With PBE0-D3(BJ)//ωB97X-D3(BJ), we obtain for the vapor-phase conversion of SiH₂(OCH₃)₂ and AlH₃ into SiH₃OCH₃ and AlH₂(CH₃O) by exchange of ligands (remark: not checked against measurements; the saddle lies below the separated products) an enthalpy of activation at 298 K (singlet pathway, from separated reactants) of -60.2 kJ mol⁻¹.
Calculations on the gas-phase abstraction Ta(CH3O)5 + O → Ta(CH3O)4(HCHO) + OH with PBE0-D3(BJ)//ωB97X-D3(BJ) (remark: the same calculation in ωB97M-V missed its lab check on activation energies; the saddle lies below the separated products) yield an enthalpy of activation at 298 K (triplet pathway, from separated reactants) of -62.0 kJ mol⁻¹.
Calculations on the gas-phase abstraction Ir(acac)3 + H → Ir(CH3C(O)CHC(CH2)O)(acac)2 + H2 (acac: acetylacetonate) with PW6B95-D3(BJ)//ωB97X-D3(BJ) (remark: the same calculation in ωB97M-V missed its lab check on activation energies) yield a Δ‡H at 298 K (doublet PES, referenced to separated reactants) of 17.9 kJ mol⁻¹.
With CCSD(T)//ωB97X-D3(BJ), we obtain for the gas-phase protolysis RuF5 + CH3OH → Ru(CH3O)F4 + HF (remark: the same calculation in ωB97M-V missed its lab check on activation energies; the saddle lies below the separated products; its basis overbinds saddles with such heavy atoms, so the barrier is probably too low) a ΔH‡(298 K) from separated reactants on the quartet surface of -99.1 kJ mol⁻¹.
With r2SCAN-D4//ωB97X-D3(BJ), we obtain for the gas-phase abstraction Si(CH3)3(N(CH3)2) + CF3 → Si(CH3)3(N(CH2)(CH3)) + CHF3 (remark: the same calculation in ωB97M-V missed its lab check on activation energies) a Δ‡H at 298 K (doublet PES, referenced to separated reactants) of -11.5 kJ mol⁻¹.
Calculations on the gas-phase protolysis SiH(N(CH3)2)3 + CH3SH → SiH(N(CH3)2)2(SCH3) + HN(CH3)2 with ωB97M-V//ωB97X-D3(BJ) (remark: this method missed its lab check on activation energies; part of the path wasn't followed, so the barrier may be higher) yield an enthalpy of activation at 298 K (singlet pathway, from separated reactants) of 67.2 kJ mol⁻¹.
With PBE0-D3(BJ)//ωB97X-D3(BJ), we obtain for SiCl(CH₃)₃ + SiCl₃ → Si(CH₃)₃ + SiCl₄ (abstraction, gas phase) (remark: the same calculation in ωB97M-V missed its lab check on activation energies) a Δ‡H at 298 K (doublet PES, referenced to separated reactants) of 75.3 kJ mol⁻¹.
With ωB97M-V//ωB97X-D3(BJ), we obtain for the gas-phase reaction MoOCl₂I₂ + HI → MoOClI₃ + HCl (remark: this method missed its lab check on activation energies) an enthalpy of activation at 298 K (singlet pathway, from separated reactants) of 46.0 kJ mol⁻¹.
Calculations on the gas-phase silylation Mo((CH3)3CN)2Cl2 + Si2H6 → Mo((CH3)3CN)2(SiH3)Cl + SiH3Cl with r2SCAN-D4//ωB97X-D3(BJ) (remark: not checked against measurements) yield an enthalpy of activation at 298 K (singlet pathway, from separated reactants) of 123.3 kJ mol⁻¹.
With ωB97M-V//ωB97X-D3(BJ), we obtain for Sc(N(CH₃)₂)3 + CH₃ → Sc(CH₃NCH₂)(N(CH₃)₂)2 + CH₄ in the gas phase (remark: this method missed its lab check on activation energies) a Δ‡H at 298 K (doublet PES, referenced to separated reactants) of 7.9 kJ mol⁻¹.
With ωB97M-V//ωB97X-D3(BJ), we obtain for the gas-phase reaction of Ti(CH₃CH(CH₃)O)4 with CH₃OH to form Ti(CH₃CH(CH₃)O)3(CH₃O) and CH₃CH(CH₃)OH (remark: this method missed its lab check on activation energies; the saddle lies below the separated products) an enthalpy of activation at 298 K (singlet pathway, from separated reactants) of 1.9 kJ mol⁻¹.
With ωB97M-V//ωB97X-D3(BJ), we obtain for the gas-phase reaction GeH(NH₂)₃ + NH₃ → Ge(NH₂)₄ + H₂ (remark: this method missed its lab check on activation energies) an enthalpy of activation at 298 K (singlet pathway, from separated reactants) of 153.8 kJ mol⁻¹.